[vdW-DF2] ZrSnSe4 (P-1, triclinic): computed E_g = 0.00 eV
[HSE06 hybrid DFT] chromium monocarbide (Fm-3m, cubic), (110)-plane biaxial strain: +0.8% (remark: without LO-TO splitting): maximum zone-center phonon frequency (no LO-TO splitting) = 491 cm-1
[MACE-MPA-0 (machine-learned potential)] LaPbO2Br (I4mm), +1% biaxial strain in the (001) plane: cell volume per atom = 22.9 A^3/atom
[r2SCAN-L] HfNi4 (I4/m, tetragonal), fixed TaNi4 cell: electronic DOS in a window of about ±0.2 eV centered on the Fermi energy = 1.044 states/eV per atom
[HSE06 hybrid DFT] Nb4MoAl (P4/mmm, tetragonal): E_form = -0.15 eV/atom
[r2SCAN meta-GGA] Mg3SSe2 (Immm, orthorhombic), at 10 gigapascals: longest S–neighbour distance in the first coordination sphere = 2.591 angstrom, relative volume change = -10.60 %
[DFT (PBEsol)] Pt2Cu (I4/mmm, tetragonal): ρ(300 K) = 10.3 μΩ-cm
[AM05] Sc2TiN (Immm) (remark: doubtful: it includes the strain energy of another functional's geometry): E_form = -0.97 eV/atom
[r2SCAN-L] ordered In0.25Ga0.75As (Amm2, orthorhombic): cell volume per atom = 25.8 A^3/atom
[r2SCAN meta-GGA] CdZn4Se4Te (R3m, rhombohedral), at 1 gigapascals: cell volume per atom = 24.6 A^3/atom
[r2SCAN meta-GGA] ZrVW4 (F-43m, cubic): computed E_g = 0.00 eV
[MACE-MPA-0 (machine-learned potential)] ordered Sc0.75Al0.25N (Pm-3m, cubic), at 2 gigapascals: cell volume per atom = 10.8 A^3/atom
[HISS] Mg4STeSe2 (Amm2): isotropic aggregate V_P = 4.755 km/s, polycrystalline transverse sound velocity = 2.350 km/s, θ_D from the mean sound velocity = 262.1 K
[DFT (PBEsol)] Ta3W4Ru (Pmm2): ρ(300 K) = 50.1 μΩ-cm
[WC] YPd (Cmcm, orthorhombic), ε_[010] = +1.2%, uniaxial: electronic DOS in a window of about ±0.2 eV centered on the Fermi energy = 0.693 states/eV per atom, average electron speed at the Fermi level = 4.713 10⁵ m/s
[DFT (PBEsol)] Zn6TiO8 (Fm-3m, cubic), ε_[111] = +0.75%, uniaxial: strain energy per atom = 0.321 meV/atom, uniaxial normal stress (compression negative) = 1.335 GPa